TiMo3Sn2 (P3m1) by r²SCAN => volume per atom 21.7 A^3/atom
PdTaBO₆ (P4₂/m, no. 84) by r²SCAN => volume per atom 9.3 A^3/atom
Cu₃InO₃ (P2/c, no. 13) by r²SCAN => volume per atom 13.0 A^3/atom
MnFeGa₂ (I4/mmm, no. 139) by r²SCAN => volume per atom 13.4 A^3/atom
MnCo₂B (Immm, no. 71) by r²SCAN => volume per atom 9.8 A^3/atom
Th₂ZnIn (Fm3̄m, no. 225) by r²SCAN => volume per atom 27.2 A^3/atom
In₃WO₆ (P1̄, no. 2) by r2SCAN+rVV10 => volume per atom 14.1 A^3/atom
PoTeSe (P2₁2₁2₁, no. 19) by rev-vdW-DF2 => volume per atom 34.7 A^3/atom
ZnMnF4 (I41md) by r2SCAN+U => volume per atom 12.3 A^3/atom
Ba2CuInS4 (C222) by r²SCAN => volume per atom 24.6 A^3/atom
Mg₃RuO₅ (C2/m, no. 12) by r²SCAN => volume per atom 10.5 A^3/atom
FeCoAl₃ (P4mm, no. 99) by r²SCAN => volume per atom 12.1 A^3/atom